Relaxed structures from a DFT study of the gas-phase abstraction Ga(C2H5)3 + Br → Ga(CH3CH)(C2H5)2 + HBr

They can include metastable forms and fragments. Learned potentials proposed many of the starting structures.

The reactants' complex (1 Br, 6 C, 1 Ga and 15 H atoms, doublet), relaxed in ωB97X-D3(BJ):
23
pbc="F F F"
Ga -0.553 -0.255 0.773
C 0.365 -1.998 0.744
H -0.359 -2.717 1.169
H 0.513 -2.306 -0.305
C 1.68 -2.054 1.525
H 1.545 -1.71 2.562
H 2.095 -3.076 1.563
H 2.452 -1.412 1.069
C -2.028 0.379 -0.368
H -2.136 1.468 -0.243
H -2.948 -0.062 0.055
C -1.881 -0.005 -1.843
H -2.749 0.311 -2.445
H -1.777 -1.096 -1.971
H -0.989 0.456 -2.3
C 1.249 1.062 -0.276
H 1.336 0.395 -1.142
H 1.903 0.837 0.574
C 0.758 2.455 -0.458
H -0.036 2.52 -1.216
H 0.39 2.877 0.49
H 1.593 3.1 -0.798
Br -0.424 0.829 2.841
